Compound; System; Method; Remark; Mean interatomic distance of the N-Co bonds to the surface [Å]; Average total Bader charge of the largest chemisorbed fragment of a molecule [e]; Change in the surface-normal dipole moment per cell compared with the uninhibited surface, positive if its positive end is on the vacuum side [e Å]
OH-covered wurtzite CoO(0001) (5.7 bridging OH/nm²) as a model for the native oxide on Co; full inhibitor layer of pyridine (bound by pyridine → pyridine*), 1.40 nm² surface unit cell, packing density 2.8 molecules/nm²; r2SCAN+rVV10; this layer may not form; 2.03; 0.01; 1.08